Compound  Symmetry  Case  Functional  Remark  Result
NbPt3  Pm-3m  under uniaxial strain of +1.5% in the [001] direction  SOGGA  -  D(E) averaged from about 0.2 eV below to about 0.2 eV above EF 1.328 states/eV per atom; avg. Fermi velocity vF 2.560 10⁵ m/s; energy relative to the unstrained structure 2.331 meV per atom; uniaxial stress (tension positive) 3.447 GPa
AgCu3  C2/m  -  v2-sregTM  -  D(E) averaged from about 0.2 eV below to about 0.2 eV above EF 0.295 states/eV per atom; avg. Fermi velocity vF 10.15 10⁵ m/s
MoCo4Al5  P4/mmm  -  DFT-LDA  -  D(E) averaged from about 0.2 eV below to about 0.2 eV above EF 0.659 states/eV per atom
Ca2CoPdZn  Imm2  -  optPBE-vdW  -  D(E) averaged from about 0.2 eV below to about 0.2 eV above EF 0.611 states/eV per atom; highest spin moment of any atom 0.002 Bohr magnetons
Sc5SnTe4  I4/m  -  r2SCAN meta-GGA  -  D(E) averaged from about 0.2 eV below to about 0.2 eV above EF 0.606 states/eV per atom
Cs2NbI6  Fm-3m  -2.4% biaxial strain in the (110) plane  r2SCAN meta-GGA  doubtful: a missing or small moment may come from starting with too little spin, or none  D(E) averaged from about 0.2 eV below to about 0.2 eV above EF 1.102 states/eV per atom
TiFeNi2  I4/mmm  -  PBEsol+SOC  -  D(E) averaged from about 0.2 eV below to about 0.2 eV above EF 0.688 states/eV per atom; highest spin moment of any atom 2.101 Bohr magnetons; highest atom-resolved orbital moment mL in absolute value 0.062 Bohr magnetons
NiAgAl5  R3m  -  r2SCAN meta-GGA  -  D(E) averaged from about 0.2 eV below to about 0.2 eV above EF 0.392 states/eV per atom